Computed values

As in place of one Mo atom 2.3 Å below the Mo/Si-terminated tetragonal MoSi2(110) surface, As relaxes off the site by RPBE on rescaled rev-vdW-DF2 geometries (remark: the same calculation in rev-vdW-DF2 missed its lab check on pure metals; metastable, as a structure with a displaced host atom lies lower) => E_subst for As replacing Mo, with μ(As) = E(AsH3, gas) − (3/2)E(H2, gas) and μ(Mo) = E(solid Mo) per atom 3.71 eV, segregation energy E_seg with respect to the same type of site at a depth of 4.6 Å (negative if this site is favoured) -1.00 eV
N in place of one Co atom 1.9 Å below the ferromagnetic Co(0001) surface, N relaxes off the site by RPBE on rescaled rev-vdW-DF2 geometries (remark: the same calculation in rev-vdW-DF2 missed its lab check on pure metals) => reaction energy for substituting N for Co, consuming NH3(g) and releasing 3/2 H2(g) and ferromagnetic Co(s) 3.10 eV, segregation energy E_seg with respect to the same type of site at a depth of 4.0 Å (negative if this site is favoured) 0.04 eV
substitutional P at a site 4.6 Å below the Ru(10-10) surface by r²SCAN+rVV10 on rescaled rev-vdW-DF2 geometries (remark: the same calculation in rev-vdW-DF2 missed its lab check on pure metals) => E_subst for P replacing Ru, with μ(P) = E(PH3, gas) − (3/2)E(H2, gas) and μ(Ru) = E(solid Ru) per atom 0.46 eV
As in place of one Al atom in the top plane of the Al/Ru-terminated RuAl(110) surface by r²SCAN+rVV10 on rescaled rev-vdW-DF2 geometries (remark: the same calculation in rev-vdW-DF2 missed its lab check on pure metals; the slab may have a lower magnetic state) => E_subst for As replacing Al, with μ(As) = E(AsH3, gas) − (3/2)E(H2, gas) and μ(Al) = E(solid Al) per atom -1.01 eV, segregation energy E_seg with respect to the same type of site at a depth of 4.2 Å (negative if this site is favoured) -0.95 eV
Ni in place of one Ti atom 4.7 Å below the Si-terminated C54-TiSi2(111) surface, axes a < b < c by rev-vdW-DF2 (remark: this method missed its lab check on pure metals; the clean surface is partly reconstructed) => substitution energy relative to bulk Ti and ferromagnetic bulk Ni 2.04 eV
Cl in place of one Co atom 4.3 Å below the Co/Si-terminated CoSi(100) surface by rev-vdW-DF2 (remark: this method missed its lab check on pure metals; the clean slab may be magnetic; metastable, as a structure with a displaced host atom lies lower) => ΔE_sub for μ(Cl) = E(HCl gas) − ½ E(H2 gas) and μ(Co) = E(FM solid Co) 6.35 eV
substitutional S at a site 1.8 Å below the Rh(100) surface, structural relaxation displaces sulfur from the site by BEEF-vdW on rescaled rev-vdW-DF2 geometries (remark: the same calculation in rev-vdW-DF2 missed its lab check on pure metals; metastable, as the impurity lies over 1 eV lower away from the site) => substitution energy ΔE_sub (S reservoir: H2S gas minus H2, Rh reservoir: solid Rh) 0.25 eV, segregation energy E_seg with respect to the same type of site at a depth of 3.7 Å (negative if this site is favoured) -0.98 eV
S in place of one Al atom 4.3 Å below the Al/Rh-terminated RhAl(110) surface by rev-vdW-DF2 (remark: this method missed its lab check on pure metals) => substitution energy ΔE_sub (S reservoir: H2S gas minus H2, Al reservoir: solid Al) 3.65 eV
Co/Si-terminated (110) face of CoSi2 with one copper atom substituted at a top-layer cobalt site by r²SCAN+rVV10 on rescaled rev-vdW-DF2 geometries (remark: the same calculation in rev-vdW-DF2 missed its lab check on pure metals) => Cu-for-Co substitutional energy E_subst (reference states: pure solid Cu, pure ferromagnetic solid Co) 0.45 eV, segregation energy E_seg with respect to the same type of site at a depth of 3.8 Å (negative if this site is favoured) -0.79 eV
Al in place of one Ti atom 0.2 Å below the TiN(100) surface by rev-vdW-DF2 (remark: this method missed its lab check on pure metals) => reaction energy ΔE for host + Al(s) → Al-substituted host + Ti(s) 1.66 eV, segregation energy E_seg with respect to the same type of site at a depth of 4.2 Å (negative if this site is favoured) 0.01 eV
substitutional W at a site 3.9 Å below the Pd(100) surface by rev-vdW-DF2 (remark: this method missed its lab check on pure metals) => reaction energy ΔE for host + W(s) → W-substituted host + Pd(s) -1.50 eV
Ni in place of one Pt atom in the top plane of the Pt(111) surface by RPBE on rescaled rev-vdW-DF2 geometries (remark: the same calculation in rev-vdW-DF2 missed its lab check on pure metals) => substitution energy relative to bulk Pt and ferromagnetic bulk Ni 0.27 eV